Relaxed structures from a DFT study of Be on Ga's site at the As core of the perfect 60° dislocation in GaAs (F-43m)

They can include metastable forms and reference structures, such as a clean host or a free molecule. Learned potentials proposed many of the starting structures, and made any amorphous part.

The defect in the dipole's cell (As288BeGa287, charge -1), relaxed in r2SCAN:
576
Lattice="18.9511 -19.7375 -0.8986 22.6495 19.7375 0.508 0 0 16.0337" pbc="T T T"
As 24.821 -0.433 -0.227
As 23.015 -3.709 0.013
Ga 18.332 -2.874 -0.001
Ga 25.32 -2.871 0.016
Ga 23.184 -6.174 0.142
As 16.095 -3.746 0.089
As 20.65 -16.861 0.21
Ga 23.037 -16.032 0.206
As 23.199 -13.563 0.236
As 25.614 -10.281 0.232
Ga 20.933 -9.454 0.223
As 20.876 -6.992 0.164
As 27.96 -6.925 0.207
Ga 16.267 -6.186 0.224
As 30.336 -3.435 0.19
Ga 16.127 -16.035 0.269
As 16.28 -13.58 0.327
Ga 25.57 -12.777 0.252
Ga 18.586 -12.741 0.266
As 18.627 -10.284 0.267
Ga 27.963 -9.45 0.272
Ga 30.3 -5.995 0.273
Ga 14.072 -9.477 0.386
As 14.013 -7.056 0.39
Ga 11.645 -3.016 0.409
As 11.138 -0.65 0.379
As 11.787 -10.286 0.512
Ga 32.874 -2.738 0.495
Ga 9.474 -6.365 0.622
As 7.161 -7.048 0.726
As 9.47 -3.985 0.746
As 40.428 -0.436 0.664
As 33.502 -0.316 0.738
Ga 35.914 0.447 0.694
As 36.463 2.87 0.839
Ga 5.176 -2.842 0.878
Ga 1.203 0.442 1.048
Ga 32.138 3.972 1.009
Ga 34.446 7.046 0.962
As 5.734 -0.432 1.073
Ga 8.169 0.402 1.069
As 8.946 2.769 1.133
As 29.902 3.113 1.145
As 32.132 6.361 1.061
Ga 27.56 7.077 1.241
Ga 29.814 10.284 1.165
Be 11.432 3.502 1.266
As 11.328 5.877 1.252
Ga 13.609 6.893 1.325
As 13.653 9.428 1.275
As 27.522 9.497 1.258
Ga 15.991 10.263 1.349
Ga 25.332 13.594 1.341
Ga 25.441 3.744 1.413
As 18.4 6.151 1.407
As 25.312 6.189 1.353
Ga 20.704 6.981 1.403
As 20.667 9.444 1.376
Ga 22.97 10.283 1.352
As 23.027 12.74 1.381
As 16.06 12.755 1.354
Ga 18.419 13.555 1.397
As 25.507 16.045 1.421
As 14.431 -0.532 1.546
As 16.242 2.839 1.461
As 23.207 2.861 1.504
Ga 18.54 3.684 1.492
As 18.619 16.02 1.459
Ga 20.995 16.865 1.467
Ga 16.66 0.395 1.666
Ga 23.615 0.421 1.733
As 21.36 -0.441 1.751
As 28.273 -0.356 1.774
As 19.518 -3.715 2.025
Ga 21.793 -2.881 1.987
As 26.604 -3.659 2.064
Ga 14.926 -2.911 2.074
Ga 28.948 -2.771 2.122
Ga 30.267 0.906 2.07
Ga 19.543 -16.024 2.222
Ga 22.049 -12.738 2.239
As 22.098 -10.271 2.229
Ga 24.431 -9.458 2.224
As 17.421 -7.011 2.228
As 24.392 -6.98 2.162
Ga 19.7 -6.17 2.16
Ga 26.719 -6.141 2.187
As 17.204 -16.883 2.26
As 19.715 -13.565 2.263
Ga 15.185 -12.728 2.346
As 29.124 -10.339 2.289
Ga 17.487 -9.457 2.276
As 31.475 -6.89 2.307
As 15.202 -10.293 2.375
Ga 12.872 -6.259 2.412
As 12.748 -3.848 2.396
Ga 10.641 -9.516 2.54
Ga 33.85 -6.124 2.453
As 34.012 -3.637 2.506
As 10.615 -7.119 2.599
Ga 36.449 -2.862 2.57
As 36.97 -0.431 2.687
Ga 39.354 0.422 2.678
Ga 6.075 -6.201 2.755
Ga 8.463 -3.08 2.79
Ga 32.57 0.733 2.786
As 6.161 -3.771 2.855
Ga 35.465 3.791 2.863
As 35.542 6.213 2.944
As 2.276 -0.415 3.045
As 33.172 3.088 2.981
As 9.053 -0.715 3.086
Ga 4.66 0.439 3.068
As 5.222 2.861 3.102
Ga 7.692 3.599 3.088
Ga 30.996 7.119 3.089
As 30.965 9.52 3.147
As 12.618 2.754 3.185
Ga 28.759 3.907 3.166
As 7.775 6.099 3.157
As 28.718 6.314 3.228
Ga 10.169 6.854 3.195
As 14.872 6.113 3.348
As 24.111 9.458 3.348
Ga 12.485 10.31 3.253
Ga 26.392 10.309 3.279
As 26.426 12.744 3.328
Ga 13.115 0.311 3.395
As 26.596 2.915 3.423
Ga 14.94 3.618 3.414
As 21.88 6.16 3.412
Ga 17.192 6.959 3.396
Ga 24.157 7.008 3.362
As 17.175 9.44 3.361
Ga 19.502 10.262 3.38
As 19.569 12.729 3.398
Ga 21.898 13.565 3.395
Ga 24.434 16.892 3.44
As 19.761 2.858 3.52
Ga 22.033 3.703 3.493
As 22.097 16.023 3.46
As 17.892 -0.444 3.719
Ga 20.151 0.411 3.713
Ga 27.04 0.499 3.726
As 24.821 -0.433 3.781
As 23.015 -3.71 4.022
Ga 18.333 -2.875 4.007
Ga 25.32 -2.871 4.024
As 16.097 -3.749 4.094
As 20.653 -16.86 4.218
Ga 23.04 -16.031 4.207
As 23.199 -13.562 4.243
As 25.613 -10.282 4.238
Ga 20.933 -9.454 4.231
As 20.876 -6.992 4.172
As 27.961 -6.928 4.214
Ga 16.269 -6.188 4.232
Ga 23.184 -6.174 4.15
As 30.336 -3.435 4.198
Ga 16.127 -16.035 4.277
As 16.28 -13.58 4.336
Ga 25.569 -12.777 4.251
Ga 18.586 -12.741 4.274
As 18.627 -10.284 4.275
Ga 27.962 -9.455 4.272
Ga 30.3 -5.996 4.28
Ga 14.072 -9.476 4.395
As 14.013 -7.055 4.398
Ga 11.648 -3.004 4.419
As 11.142 -0.631 4.385
As 11.787 -10.286 4.52
Ga 32.874 -2.738 4.503
Ga 9.476 -6.359 4.63
As 7.163 -7.045 4.734
As 40.428 -0.436 4.672
As 33.501 -0.316 4.747
Ga 35.913 0.447 4.703
As 9.473 -3.977 4.751
As 36.463 2.87 4.847
Ga 5.173 -2.85 4.884
Ga 32.138 3.972 5.017
Ga 34.446 7.046 4.97
As 5.714 -0.437 5.079
Ga 8.147 0.341 5.07
Ga 1.203 0.443 5.054
As 8.834 2.749 5.134
As 32.132 6.361 5.07
As 29.902 3.112 5.153
Ga 11.39 3.434 5.22
Ga 27.56 7.078 5.25
Ga 29.815 10.286 5.173
As 11.318 5.993 5.252
Ga 13.649 6.913 5.328
As 13.656 9.44 5.282
As 27.523 9.498 5.266
Ga 25.331 13.592 5.349
Ga 25.441 3.744 5.421
As 18.4 6.15 5.414
As 25.312 6.19 5.362
Ga 20.704 6.98 5.411
As 20.666 9.443 5.384
Ga 15.997 10.268 5.356
Ga 22.97 10.282 5.36
As 23.026 12.739 5.389
As 16.062 12.759 5.362
Ga 18.421 13.556 5.405
As 25.504 16.042 5.428
As 14.432 -0.536 5.536
As 16.241 2.833 5.46
As 23.208 2.86 5.512
Ga 18.541 3.683 5.496
As 18.62 16.021 5.467
Ga 20.995 16.865 5.475
Ga 16.661 0.387 5.675
Ga 23.616 0.421 5.741
As 21.361 -0.441 5.759
As 28.273 -0.356 5.783
As 19.518 -3.716 6.033
Ga 21.793 -2.882 5.996
As 26.605 -3.66 6.072
Ga 14.929 -2.914 6.077
Ga 28.948 -2.771 6.131
Ga 30.267 0.906 6.079
Ga 19.545 -16.024 6.23
Ga 22.05 -12.738 6.248
As 22.098 -10.271 6.237
Ga 24.431 -9.459 6.232
As 17.422 -7.011 6.236
As 24.392 -6.981 6.17
Ga 19.701 -6.17 6.168
Ga 26.72 -6.143 6.194
As 17.205 -16.883 6.268
As 19.716 -13.564 6.271
As 29.122 -10.325 6.302
Ga 17.488 -9.457 6.285
As 31.475 -6.889 6.316
Ga 15.185 -12.728 6.355
As 15.202 -10.293 6.383
Ga 12.872 -6.258 6.42
As 12.749 -3.846 6.405
Ga 10.641 -9.516 6.547
Ga 33.852 -6.123 6.462
As 34.013 -3.637 6.514
As 10.614 -7.118 6.606
Ga 36.45 -2.862 6.578
As 36.97 -0.431 6.695
Ga 39.355 0.422 6.686
Ga 6.075 -6.203 6.763
Ga 8.463 -3.088 6.799
Ga 32.57 0.733 6.795
As 6.16 -3.773 6.863
Ga 35.464 3.791 6.871
As 33.172 3.088 6.99
As 35.542 6.214 6.953
As 9.053 -0.723 7.099
As 2.273 -0.415 7.054
Ga 4.656 0.437 7.081
As 5.213 2.863 7.113
Ga 7.67 3.614 7.136
Ga 30.996 7.119 7.097
Ga 28.758 3.906 7.175
As 7.767 6.108 7.169
As 28.717 6.314 7.236
Ga 10.15 6.878 7.236
As 30.966 9.52 7.155
As 12.667 2.703 7.305
Ga 12.489 10.313 7.265
Ga 26.392 10.309 7.287
As 26.426 12.744 7.337
Ga 13.15 0.238 7.431
As 26.595 2.915 7.431
Ga 14.985 3.629 7.428
As 14.877 6.118 7.361
As 21.88 6.16 7.42
Ga 17.201 6.962 7.405
Ga 24.157 7.008 7.37
As 17.177 9.442 7.369
As 24.111 9.457 7.356
Ga 19.504 10.262 7.389
As 19.57 12.729 7.407
Ga 21.899 13.565 7.403
Ga 24.433 16.891 7.448
As 19.76 2.858 7.527
Ga 22.032 3.703 7.5
As 22.096 16.023 7.469
As 17.895 -0.446 7.727
Ga 20.153 0.411 7.721
Ga 27.04 0.499 7.734
As 24.821 -0.434 7.789
As 23.015 -3.71 8.03
Ga 18.333 -2.878 8.016
Ga 25.321 -2.872 8.033
As 16.097 -3.749 8.101
As 20.651 -16.86 8.227
Ga 23.037 -16.029 8.224
As 25.612 -10.28 8.249
Ga 20.934 -9.454 8.24
As 20.876 -6.992 8.181
As 27.96 -6.925 8.225
Ga 16.269 -6.188 8.24
Ga 23.184 -6.175 8.159
As 30.336 -3.435 8.207
Ga 16.127 -16.035 8.285
As 16.28 -13.581 8.344
As 23.197 -13.561 8.253
Ga 25.566 -12.774 8.27
Ga 18.587 -12.74 8.283
As 18.627 -10.284 8.284
Ga 27.96 -9.448 8.289
Ga 30.3 -5.995 8.29
Ga 14.072 -9.477 8.403
As 14.013 -7.055 8.406
Ga 11.645 -3.015 8.432
As 11.141 -0.641 8.401
As 11.787 -10.286 8.528
Ga 32.874 -2.738 8.512
Ga 9.475 -6.365 8.638
As 7.162 -7.047 8.743
As 40.428 -0.436 8.681
Ga 35.914 0.447 8.711
As 9.47 -3.984 8.762
As 33.502 -0.316 8.755
Ga 5.172 -2.853 8.893
As 36.463 2.87 8.855
Ga 32.138 3.973 9.026
Ga 34.446 7.047 8.978
As 5.712 -0.439 9.09
Ga 8.143 0.331 9.084
Ga 1.202 0.442 9.065
As 32.132 6.361 9.078
As 8.828 2.744 9.156
As 29.902 3.113 9.161
Ga 29.814 10.284 9.182
Ga 11.367 3.441 9.286
As 11.319 5.996 9.27
Ga 13.653 6.915 9.344
Ga 27.56 7.077 9.258
As 13.657 9.441 9.292
As 27.522 9.497 9.275
Ga 25.44 3.744 9.43
As 18.402 6.151 9.424
As 25.312 6.189 9.37
Ga 20.706 6.981 9.42
As 20.667 9.444 9.393
Ga 15.999 10.268 9.365
Ga 22.971 10.282 9.368
As 23.026 12.739 9.398
As 16.062 12.759 9.371
Ga 18.421 13.557 9.414
Ga 25.331 13.591 9.358
As 25.503 16.042 9.437
As 16.25 2.834 9.48
As 23.206 2.86 9.521
Ga 18.549 3.684 9.508
As 18.62 16.022 9.476
Ga 20.995 16.865 9.483
As 14.443 -0.542 9.566
Ga 16.672 0.386 9.685
Ga 23.615 0.421 9.75
As 21.36 -0.441 9.768
As 28.273 -0.357 9.791
As 19.518 -3.716 10.043
Ga 21.793 -2.882 10.004
As 26.605 -3.66 10.082
Ga 14.932 -2.924 10.09
Ga 28.948 -2.771 10.14
Ga 30.267 0.906 10.086
Ga 19.544 -16.024 10.24
As 22.098 -10.27 10.247
Ga 24.431 -9.459 10.245
As 17.421 -7.009 10.246
As 24.392 -6.981 10.18
Ga 19.7 -6.17 10.177
Ga 26.72 -6.143 10.206
As 17.204 -16.883 10.276
As 19.716 -13.564 10.28
Ga 22.05 -12.738 10.261
As 29.122 -10.326 10.314
Ga 17.487 -9.456 10.294
As 31.475 -6.889 10.325
Ga 15.186 -12.728 10.362
As 15.203 -10.294 10.391
Ga 12.871 -6.261 10.428
As 12.749 -3.85 10.416
Ga 33.852 -6.123 10.471
As 34.013 -3.636 10.523
Ga 10.641 -9.517 10.556
As 10.614 -7.12 10.616
Ga 36.45 -2.862 10.587
As 36.97 -0.431 10.704
Ga 39.355 0.422 10.695
Ga 6.074 -6.204 10.772
Ga 8.461 -3.091 10.81
Ga 32.57 0.733 10.803
As 6.158 -3.774 10.873
Ga 35.464 3.791 10.88
As 33.172 3.088 10.998
As 35.542 6.214 10.961
As 9.048 -0.726 11.113
As 2.273 -0.415 11.063
Ga 4.656 0.437 11.095
As 5.214 2.863 11.126
Ga 30.996 7.119 11.106
Ga 7.67 3.613 11.167
Ga 28.758 3.906 11.183
As 7.768 6.107 11.182
As 28.717 6.314 11.245
As 30.965 9.519 11.164
As 12.667 2.705 11.346
Ga 10.151 6.877 11.262
Ga 12.489 10.313 11.278
Ga 26.392 10.308 11.296
As 26.425 12.743 11.345
As 26.595 2.915 11.439
Ga 14.986 3.63 11.445
As 14.877 6.119 11.374
As 21.88 6.16 11.429
Ga 17.201 6.963 11.415
Ga 24.157 7.008 11.379
As 17.177 9.443 11.379
As 24.111 9.457 11.365
Ga 19.505 10.263 11.398
As 19.57 12.73 11.415
Ga 21.899 13.565 11.412
Ga 13.153 0.24 11.455
As 19.76 2.859 11.541
Ga 22.032 3.703 11.51
As 22.096 16.023 11.477
Ga 24.433 16.891 11.457
As 17.894 -0.444 11.74
Ga 20.153 0.412 11.731
Ga 27.04 0.499 11.742
As 24.821 -0.434 11.798
As 23.015 -3.709 12.039
Ga 18.333 -2.876 12.025
Ga 25.321 -2.871 12.041
As 16.096 -3.745 12.117
As 20.651 -16.86 12.236
Ga 23.038 -16.03 12.238
Ga 20.933 -9.454 12.249
As 20.876 -6.992 12.189
As 27.961 -6.928 12.235
Ga 23.184 -6.174 12.168
As 30.336 -3.436 12.216
Ga 16.127 -16.035 12.294
As 23.199 -13.562 12.264
Ga 25.57 -12.777 12.289
Ga 18.586 -12.74 12.292
As 18.627 -10.284 12.293
As 25.613 -10.282 12.259
Ga 27.962 -9.455 12.306
Ga 16.268 -6.186 12.251
Ga 30.3 -5.996 12.3
As 16.28 -13.58 12.352
Ga 14.073 -9.478 12.411
As 14.014 -7.058 12.414
Ga 11.643 -3.016 12.442
As 11.139 -0.643 12.411
As 11.787 -10.286 12.537
Ga 32.874 -2.738 12.52
Ga 9.475 -6.365 12.648
As 40.428 -0.436 12.69
Ga 35.913 0.447 12.72
As 7.161 -7.048 12.752
As 9.468 -3.984 12.774
As 33.501 -0.316 12.763
Ga 5.172 -2.85 12.903
As 36.463 2.87 12.864
Ga 32.138 3.972 13.034
Ga 34.446 7.046 12.987
As 5.715 -0.438 13.1
Ga 8.149 0.339 13.099
Ga 1.203 0.442 13.075
As 32.132 6.361 13.086
As 8.836 2.746 13.179
As 29.902 3.112 13.17
Ga 29.814 10.284 13.19
As 11.319 5.992 13.287
Ga 27.56 7.077 13.266
As 13.656 9.442 13.303
As 27.522 9.497 13.284
Ga 11.395 3.432 13.357
Ga 25.441 3.744 13.438
As 18.401 6.152 13.434
As 25.312 6.189 13.379
Ga 13.649 6.915 13.359
Ga 20.705 6.981 13.429
As 20.667 9.444 13.402
Ga 15.997 10.269 13.375
Ga 22.97 10.282 13.377
As 23.026 12.739 13.406
As 16.062 12.759 13.38
Ga 18.421 13.557 13.423
Ga 25.331 13.592 13.367
As 25.504 16.042 13.446
As 16.24 2.839 13.5
As 23.207 2.861 13.53
Ga 18.541 3.685 13.52
As 18.62 16.022 13.484
Ga 20.996 16.865 13.492
As 14.43 -0.523 13.594
Ga 16.664 0.392 13.694
As 21.361 -0.441 13.777
As 28.273 -0.356 13.8
Ga 23.616 0.421 13.758
Ga 21.793 -2.881 14.013
As 19.518 -3.715 14.052
As 26.604 -3.658 14.09
Ga 14.925 -2.91 14.103
Ga 28.948 -2.771 14.148
Ga 30.267 0.906 14.096
Ga 19.543 -16.024 14.248
As 24.392 -6.98 14.188
Ga 19.7 -6.17 14.185
Ga 26.719 -6.141 14.213
As 17.203 -16.883 14.285
As 19.715 -13.564 14.288
Ga 22.049 -12.738 14.268
As 22.098 -10.271 14.255
As 29.124 -10.34 14.326
Ga 17.487 -9.456 14.302
Ga 24.431 -9.458 14.253
As 17.421 -7.01 14.254
As 31.475 -6.891 14.334
Ga 15.185 -12.728 14.371
As 15.202 -10.294 14.4
Ga 12.873 -6.264 14.436
As 12.751 -3.854 14.421
Ga 33.851 -6.124 14.48
As 34.013 -3.637 14.531
Ga 10.641 -9.518 14.565
As 10.614 -7.121 14.624
Ga 36.449 -2.862 14.595
As 36.97 -0.431 14.712
Ga 39.354 0.422 14.703
Ga 6.073 -6.203 14.781
Ga 8.458 -3.087 14.822
Ga 32.57 0.733 14.812
As 6.156 -3.774 14.882
Ga 35.465 3.791 14.888
As 33.172 3.088 15.006
As 35.542 6.213 14.969
As 9.039 -0.723 15.13
As 2.276 -0.415 15.072
Ga 4.66 0.439 15.107
As 5.219 2.862 15.134
Ga 30.996 7.118 15.114
Ga 7.687 3.597 15.209
Ga 28.759 3.906 15.192
As 7.776 6.098 15.193
As 30.965 9.519 15.172
As 28.717 6.313 15.253
Ga 10.17 6.853 15.303
Ga 12.485 10.31 15.289
Ga 26.392 10.308 15.304
As 26.596 2.915 15.448
As 14.874 6.117 15.385
As 21.879 6.16 15.438
Ga 17.193 6.961 15.424
Ga 24.157 7.008 15.387
As 17.176 9.442 15.388
As 24.111 9.457 15.373
Ga 19.503 10.263 15.406
As 19.57 12.73 15.424
As 26.425 12.743 15.354
Ga 21.898 13.566 15.421
Ga 13.125 0.309 15.465
As 12.606 2.759 15.471
As 19.76 2.859 15.548
Ga 14.937 3.622 15.452
Ga 22.033 3.703 15.518
As 22.097 16.023 15.486
Ga 24.434 16.892 15.467
As 17.892 -0.443 15.747
Ga 20.151 0.412 15.739
Ga 27.04 0.499 15.751
